Simulation summary

GFN1-xTB (tight binding) predicts that the neutral germanium vacancy (V(Ge)) (next to 4 Ge) in cubic C1 Ge7 (space group No. 215) (32-site supercell) has an average DOS within approximately ±0.4 eV of the Fermi level of 0.303 states/eV per atom.

r2SCAN predicts that the neutral molybdenum vacancy (V(Mo)) in trigonal Cr1 Mo1 N4 W2 (space group No. 164) (32-site supercell) (remark: doubtful) has an average DOS within approximately ±0.4 eV of the Fermi level of 0.460 states/eV per atom.

HSE06 predicts that the (0 0 1) surface plane of monoclinic Ge1 O4 Ti1 (space group No. 14) (7.4 Å thick film) has a conduction band minimum below the vacuum level of 4.1 eV.

HSE06@PBE predicts that the (11-20) surface of GeSi3 (space group P3m1) (7.7 Å film, hydrogen-capped) has an E_vac − E_VBM of 5.2 eV.

PBEsol predicts that orthorhombic Ir2 Ni1 Ru1 Si8 (space group No. 47) has a ΔEf of -0.5 eV per atom.

HSE06 gives the (11-20) surface plane of trigonal Cd2 Mg1 O3 (space group No. 156) (3.5 Å thick film) a conduction band minimum below the vacuum level of 3.4 eV.

PBE predicts that the (0 1 0) surface plane of orthorhombic indium monosulfide (InS) (space group No. 58) (16.0 Å thick film) has a mean NN distance of 2.570 Å, a film thickness measured between the outermost atomic centers of 13.22 Å and a min. internuclear distance of 2.552 Å.

PBEsol predicts that the neutral beryllium vacancy (V(Be)) in tetragonal Be1 O4 Zn3 (space group No. 121) (32-site supercell, all Δμ = 0 relative to the elemental phases) has a ΔEf of 8.5 eV.

MACE-MPA-0 (machine-learned potential) gives rhombohedral ordered In₀.₅Al₁.₅O₃ (space group No. 146) a ΔEf of -2.8 eV per atom.

When Mg0.5Zn0.5O (alloy) is measured, the band gap is 4.5 eV (film). HSE06@PBE gives the (1 1 0) surface plane of tetragonal ordered Mg₀.₅Zn₀.₅O (space group No. 123) (6.4 Å thick film) a computed band gap of 2.9 eV.

PBEsol gives the (1 1 0) surface plane of tetragonal Be1 Fe1 Ni2 (space group No. 123) (7.2 Å thick film) a workfunction of 4.9 eV.

PBE gives the (0001) surface plane of ilmenite-type zinc metastannate (space group No. 148) (19.1 Å thick film) a conduction band minimum below the vacuum level of 5.3 eV.

HSE06@PBE gives the (0 0 1) surface plane of cubic sodium hexafluorobismuthate (NaBiF₆) (space group No. 225) (13.0 Å thick film) a computed band gap of 5.3 eV.

MACE-MPA-0 (machine-learned potential) gives Cl substituting for Se (site 1 of 2) in Cd3SeTe2 (space group P3m1) (1 in 6) a ΔE_sub of -0.1 eV.

PBE gives a (010) slab of Al2 Ti1 (t ≈ 12 Å, outermost Al atoms replaced with Ir) an average DOS within approximately ±0.2 eV of the Fermi level of 0.776 states/eV per atom.

r2SCAN predicts that the (10-10) surface plane of w-boron nitride (8.8 Å thick film) has a surface energy σ of 2.1 J/m².